Simulation summary

| Crystal | Method | Remark | Result |
|---|---|---|---|
| amorphous In-Ga-Zn oxide (In:Ga:Zn = 2:1:3) | HSE06 | a learned potential made the glass | In contribution to the VBM 2 %; Ga contribution to the VBM 0 %; Zn contribution to the VBM 15 %; O contribution to the VBM 83 % |
| a-In-W-O with an In:W atomic ratio of 5:1 | HSE06 | a learned potential made the glass; not checked against measurements | In contribution to the VBM 5 %; W contribution to the VBM 0 %; O contribution to the VBM 95 % |
| a-In-Mg-O with an In:Mg atomic ratio of 5:1 | HSE06 | a learned potential made the glass; not checked against measurements | In contribution to the VBM 6 %; Mg contribution to the VBM 1 %; O contribution to the VBM 93 % |
| amorphous InGaZnO4 of low density (4.75 g/cm³) | HSE06 | a learned potential made the glass | In contribution to the VBM 2 %; Ga contribution to the VBM 1 %; Zn contribution to the VBM 12 %; O contribution to the VBM 84 % |
| amorphous In-Ga-Sn oxide (In:Ga:Sn = 4:1:1) | HSE06 | a learned potential made the glass; not checked against measurements | In contribution to the VBM 4 %; Ga contribution to the VBM 1 %; Sn contribution to the VBM 0 %; O contribution to the VBM 95 % |
| a-In-Sb-O with an In:Sb atomic ratio of 5:1 | HSE06 | a learned potential made the glass; not checked against measurements | In contribution to the VBM 5 %; Sb contribution to the VBM 0 %; O contribution to the VBM 95 % |
| amorphous oxide of indium, silicon and zinc, metal atomic ratio 3:1:2 | HSE06 | a learned potential made the glass; not checked against measurements | In contribution to the VBM 3 %; Si contribution to the VBM 0 %; Zn contribution to the VBM 12 %; O contribution to the VBM 85 % |
| amorphous oxide of indium, gallium and zinc, metal atomic ratio 5:1:6 | HSE06 | a learned potential made the glass | In contribution to the VBM 2 %; Ga contribution to the VBM 0 %; Zn contribution to the VBM 15 %; O contribution to the VBM 83 % |